First-principles data

Task: estimate the DD-r2SCAN + one-dimensional multiphonon theory with HSE06 coupling result for Al_Hf–Al_Hf in monoclinic hafnia (net spin moment: 1 μB for charge -1, 0 μB for charge -2, metastable defect configuration for charge -1) (remark: one charge is never the lowest (negative U); the host also self-traps holes; from an extrapolated curve; other routes probably dominate; such values missed their lab check badly, and real capture can be far faster).
Answer: σp(T = 300 K) for direct multiphonon capture of a hole at a defect of charge -2 4.5e-16 cm²

Task: estimate the HISS + one-dimensional multiphonon theory with HSE06 coupling result for Vac_Si–F_i in 4H-silicon carbide in P6_3mc (k configuration on the Si sublattice, M(q = -2) = 1 μ_B, M(q = -3) = 0 μ_B) (remark: such values missed their lab check badly, and real capture can be far faster).
Answer: electron trapping cross-section at 300 K, direct multiphonon mechanism, trap charge -2 before capture 3.5e-19 cm²